{"formula": "a-SiO₂", "case": "one Ar atom, single-cell bottleneck in a ring containing 9 silicon and 9 oxygen atoms, center-to-nearest-atom distance 2.18 Å in the pristine glass, closest approach 2.61 Å between Ar and O", "xc": "rev-vdW-DF2 on r²SCAN+rVV10 geometries", "remark": "not checked against measurements; a learned potential made the glass", "energy barrier for permeation from the gas phase to the highest saddle point on the most favourable path through the glass [eV]": 1.31, "migration energy Em (deepest site to the peak of the lowest-barrier path across the glass) [eV]": 1.59}